Computed values

MgGeTeO6 in P-31c by HSE06 hybrid DFT → calculated band-gap energy 4.73 eV
CuZnTe2 in R3m by r2SCAN+rVV10 → density of states at the Fermi energy 0.45 per eV per atom
Tl2InPuBr8 in P2/m by r2SCAN+rVV10 → calculated direct band gap 1.07 eV, calculated E_gap with SO coupling 0.85 eV
ScMoFe4 in F-43m by r2SCAN meta-GGA → R(450 nm) 60 %, R(550 nm) 59 %, R(633 nm) 66 %, R(650 nm) 65 %